[r2SCAN+U+rVV10] orthorhombic perovskite NaVF3: crystallographic density Dx = 3.63 g/cm3, formation energy with respect to competing phases = -12 meV atom⁻¹
[r²SCAN] Ba8Mn2O9 (P-4m2): crystallographic density Dx = 5.93 g/cm3, formation energy with respect to competing phases = 55 meV atom⁻¹, atomization energy per atom = 5.03 eV/atom, density of states at the Fermi energy = 0.11 per eV per atom
[r2SCAN+rVV10] HgPt2I6 (C2/m): crystallographic density Dx = 6.91 g/cm3, formation energy with respect to competing phases = 55 meV atom⁻¹, atomization energy per atom = 2.58 eV/atom
[r²SCAN] Rb2In3 (I4/mmm): crystallographic density Dx = 4.49 g/cm3, formation energy with respect to competing phases = -11 meV atom⁻¹, atomization energy per atom = 2.01 eV/atom
[r²SCAN] BaGa2O4 (I-4): crystallographic density Dx = 4.88 g/cm3, formation energy with respect to competing phases = 62 meV atom⁻¹, atomization energy per atom = 5.08 eV/atom
[r²SCAN] LuCo5 (P6/mmm): crystallographic density Dx = 9.68 g/cm3, atomization energy per atom = 4.76 eV/atom, density of states at the Fermi energy = 0.86 per eV per atom
[r2SCAN+rVV10] RbGeCl3 (R3c): crystallographic density Dx = 2.97 g/cm3, formation energy with respect to competing phases = 25 meV atom⁻¹, atomization energy per atom = 3.31 eV/atom
[r²SCAN] Sr8(O2)9 (P-1): crystallographic density Dx = 4.37 g/cm3, atomization energy per atom = 4.41 eV/atom
[r²SCAN] CaCuAuGa2 (P4/nmm): crystallographic density Dx = 7.72 g/cm3, formation energy with respect to competing phases = 37 meV atom⁻¹, atomization energy per atom = 3.50 eV/atom, density of states at the Fermi energy = 0.43 per eV per atom
[r2SCAN+D4] CS2 (Cmce): crystallographic density Dx = 1.62 g/cm3, formation energy with respect to competing phases = 305 meV atom⁻¹; vs experimental value: density = 1.554 g/cm³
[r2SCAN+U] MoF3 (Pm-3m): crystallographic density Dx = 3.66 g/cm3; vs experimental value: MoF3 (R-3c): density = 4.64 g/cm³
[PBE] chalcopyrite AgInTe2: crystallographic density Dx = 5.66 g/cm3, formation energy with respect to competing phases = -53 meV atom⁻¹, atomization energy per atom = 2.71 eV/atom; vs experimental value: density = 6.12 g/cm³ (chalcopyrite, X-ray), cohesive energy = 2.68 eV per atom (heat of atomization)